{"compound": "hydroxylated monoclinic HfO2(-111), with 2.3 terminal OH and 2.3 bridging OH per nm²", "system": "surface Hf atom (bonded to 6 O and H; 1.7 Å below the adsorbate-free surface's top heavy atom) beside intact adsorbed Hf(NEt2)4, coverage 0.57 per nm²", "method": "HSE06 ΔSCF on r2SCAN+rVV10 geometries", "remark": "its lab check passed, but had no case like this; its calibration, in a metal, may not carry over; at best metastable, as a reacted form is lower; less sure, as electrons probably drifted into a level that the hole pulls down; less sure for a transition metal in a compound", "Hf 4f7/2 core ionization energy (relative to the vacuum level of the surface with no adsorbate, calibrated using one experimental peak) [eV]": 21.44}